formula, symmetry, case, method, result
rhombohedral CrF3 (chromium fluoride), "R-3c, rhombohedral", -, Boltzmann equation in the hybrid HSE06, "mean width of the phonons, as a share of their frequency, in HSE06 at 300 K 1.5 %"
monoclinic Ca4MnO5 (calcium manganese oxide), "C2/m, monoclinic", temperature: 300, Boltzmann equation in the hybrid HSE06, "mean width of the phonons, as a share of their frequency, in HSE06 at 300 K 4.9 %; share of the lattice thermal conductivity that is tunnelling between modes at 300 K by the Boltzmann equation in HSE06 13.40 %"
trigonal BaGe4O9, "P321, trigonal", -, Boltzmann equation in the hybrid HSE06, "mean width of the phonons, as a share of their frequency, in HSE06 at 300 K 1.4 %"